First-principles data

1. Ti2CrAu in P4/mmm: r²SCAN magnetization M 0.0 Bohr magnetons per atom
2. NiFe₃As₈ in No. 10: r²SCAN d(log moment)/d(log volume) 3.73, inverse volume compressibility 114 GPa
3. ordered SrIn₀.₅Ga₀.₅ in No. 123: r²SCAN volume 32 A^3/atom
4. Pa₆FeCl₁₅ in No. 139: r2SCAN+U+rVV10 shifted to the HSE06 gap refractive index at 589 nm (E ⊥ c) 2.06, nc(589 nm) 2.46
5. TaBa₄As₄ in No. 137: r2SCAN+rVV10 N(EF) including spin-orbit coupling 0.28 per eV per atom
6. Pt₃Pd₃Rh₂ in No. 71: r²SCAN electronic density of states at the Fermi level N(EF) 1.05 per eV per atom
7. IrMg₂Ge₂ in No. 127, Ir-193 Moessbauer spectrometry: r²SCAN chemical isomer shift of Ir relative to iridium metal -0.29 mm/s
8. C₆H₁₁Cl₁₃N₂Zn₆ in No. 5: r2SCAN+rVV10 energy spacing of the two uppermost valence bands 0.01 eV
9. Sr3CuPtO6 in C2/c: r²SCAN maximum spin moment within an atomic sphere 0.63 μB
10. Mg5ZnIn2 in I4/mmm: r²SCAN average Bader volume per Mg atom 11.1 Å³, average Bader volume per Zn atom 44.7 Å³, average Bader volume per In atom 35.3 Å³
11. SnGa₃Pd₄Y₂ in No. 115: r²SCAN unscreened Drude plasma frequency ħω_p 4.54 eV, smallest eigenvalue of the unscreened plasma frequency tensor 3.42 eV, lowest plasmon excitation energy 13.39 eV, quasi-static Q_LSPR (−ε1/ε2) at 633 nm 0.57, percentage of solar radiation absorbed by an opaque slab 37 %, fraction of daylight transmitted by a 10-nm-thick film 37 %
12. Li₂Ca₂P₆O₁₈·8H₂O in No. 2: HSE06 theoretical E_gap 7.3 eV
13. InLa₃Sb in No. 69: r2SCAN+rVV10 N(EF) including spin-orbit coupling 0.56 per eV per atom
14. TaTi₄Ge₃ in No. 140: r²SCAN electronic density of states at the Fermi level N(EF) 0.67 per eV per atom
15. InCuNd in No. 189: r²SCAN λ at the reflectance dip 440 nm, dip reflectivity R_dip 46 %
16. CuNaRb₄O₂Se in No. 123: r2SCAN+rVV10 electron density-of-states effective mass 0.52 m_e, effective density of states in the conduction band at room temperature 9.5e+18 cm^-3, energy separation between the two lowest conduction bands 1.41 eV, mh 4.5 m_e, DOS effective mass m*_DOS (holes) 12 m_e, effective valence band density of states (300 K) 1.1e+21 cm^-3
17. Sc2IrGe2 in P4/mbm: r²SCAN product of resistivity and electron mean free path along the least favourable axis 21.3 ×10⁻¹⁶ Ω m²
18. La₂As₄O₉ in No. 2: r2SCAN with spin–orbit coupling valence-band spin splitting 0.00 meV, coefficient α of the SOC-induced valence-band spin splitting 0.00 eV Å, conduction-electron spin splitting 0.00 meV, conduction-band spin-splitting coefficient α 0.00 eV Å
19. TaSm₃O₇ in No. 63: r²SCAN (remark: 4f levels left out) energy above the convex hull 0.0 meV/atom, calculated density 8.03 g cm⁻³, ΔEf with SOC -3.633 eV/atom
20. VF₃ in No. 88: r2SCAN+U mean atoms-in-molecules (AIM) charge on V 2.16 e, mean atoms-in-molecules (AIM) charge on F -0.72 e
21. In₂Ag₂Cu in No. 15: r²SCAN unscreened Drude plasma frequency ħω_p 5.95 eV, smallest eigenvalue of the unscreened plasma frequency tensor 5.25 eV, lowest plasmon excitation energy 10.29 eV, quasi-static Q_LSPR (−ε1/ε2) at 633 nm 1.2, percentage of solar radiation absorbed by an opaque slab 21 %, fraction of daylight transmitted by a 10-nm-thick film 17 %
22. MnYB₄ in No. 55: r²SCAN (remark: metallic, and in good metals electrons carry most of the heat) K/μ 0.99, longitudinal elastic wave velocity (vl) 9.18 km/s, vt 6.02 km/s, mean sound velocity vm 6.59 km/s, Debye temperature 920 K, minimum lattice thermal conductivity 2.6 W/mK
23. PaMnLiS₄ in No. 74: r²SCAN ΔEf -1.5 eV/atom
24. CsMn(SeO4)2 in C2/m: r²SCAN Se–O nearest-neighbor distance 1.62 angstrom, Mn–O nearest-neighbor distance 1.94 angstrom, Cs–O nearest-neighbor distance 3.17 angstrom
25. Cu₉Mg₃Y₂ in No. 21: r²SCAN width of the energy range where the principal components of Re ε differ in sign 0.00 eV, mean interband ε″ (800–2500 nm) 44
26. AlRhCa₂ in No. 160: r2SCAN+rVV10 product of resistivity and electron mean free path along the least favourable axis 16.2 ×10⁻¹⁶ Ω m²
27. Zr₂N₂S in No. 194: r²SCAN B0 171 GPa
28. Ag2CdSnS4 in I-42m: r²SCAN non-SOC r2SCAN band gap 0.65 eV
29. In₂Ag₄La in No. 139: r²SCAN 450 nm reflectance 58 %, 550 nm reflectance 61 %, 633 nm reflectance 61 %, 650 nm reflectance 61 %
30. Pd₁₃Te₂ in No. 2: r²SCAN product of resistivity and electron mean free path along the least favourable axis 20.1 ×10⁻¹⁶ Ω m²
31. Sc5TeSe5 in C2/m: r²SCAN product of resistivity and electron mean free path along the least favourable axis 27.1 ×10⁻¹⁶ Ω m²
32. Zn₃Pt₂Pd₃ in No. 71: r²SCAN average Bader volume per Pd atom 16.1 Å³, average Bader volume per Pt atom 16.9 Å³, average Bader volume per Zn atom 11.0 Å³